First-principles data

| formula | system | theory | remark | result |
|---|---|---|---|---|
| amorphous HfO2 with 6.7 OH per nm² | surface Hf atom (bonded to 6 O, and to N of the adsorbate; 1.4 Å below the adsorbate-free surface's top heavy atom) beside intact adsorbed ZrCp(NMe2)3, coverage 0.84 per nm² | r2SCAN ΔSCF on r2SCAN+rVV10 geometries | its lab check passed, but had no case like this; one small patch, and a learned potential made the glass; a bond of the surface opens; less sure for a transition metal in a compound | Hf 4f7/2 BE shift from the substrate signal 0.56 eV; initial-state contribution to the substrate-referenced hafnium 4f7/2 binding-energy shift 0.44 eV; ΔBE_final(Hf 4f7/2) vs. substrate peak 0.12 eV |
| low-cristobalite SiO2 (101) facet terminated by single silanols at 4.9/nm² | Hf atom (in C6H19HfN4; bonded to 3 N, and to 2 O of the surface) of the adsorbed product of the step O-Hf(NEtMe)3* + N2H4 → O-Hf(NEtMe)2(NHNH2)* + HNEtMe (earlier: Hf(NEtMe)4 binds at O-H and loses NEtMe as HNEtMe), θ = 0.61 nm⁻² | PBEsol ΔSCF on r2SCAN+rVV10 geometries | not checked against measurements; the product may have lower forms; less sure for a transition metal in a compound | shift in Hf 4f7/2 binding energy from that of Hf with 4 N nearest neighbours in Hf(NEtMe)4 vapour 0.97 eV |
| p(2×1)-O/Mo(110) (0.5 ML, threefold hollow) | Hf atom (in C11H13Hf; bonded to 11 C, and to 2 O of the surface) of reacted HfCp2Me2 (split into C11H13Hf (on O) and CH3 (on Mo)), θ = 0.89 nm⁻² | RPBE ΔSCF on r2SCAN+rVV10 geometries | not checked against measurements; other products may be lower; less sure for a transition metal in a compound | core-level Hf 4f7/2 binding-energy shift (relative to Hf bonded to 12 C in gaseous HfCp2Me2, after adding the adsorbate-free surface's work function) 0.09 eV |